Crystal & Case & Method & Remark & ¹¹⁵In NQCC (C_Q) [MHz] \\
\hline
low-density a-InGaZnO$_4$ model with ρ = 5.24 g·cm⁻³ & In atom (bonded to 5 O; 2.67 Å from the defect) at interstitial H (charge -1; as a hydroxyl; nearest metals Zn at 2.4 Å, In at 2.7 Å, Zn at 2.8 Å, In at 2.9 Å and In at 2.9 Å) & LAK on r2SCAN geometries & such values missed their lab check, which had only other elements; a learned potential made the glass; it may ionize in a larger cell; metals trap two of the electrons, and in HSE06 such forms are almost never as stable as charge +1 & -121 \\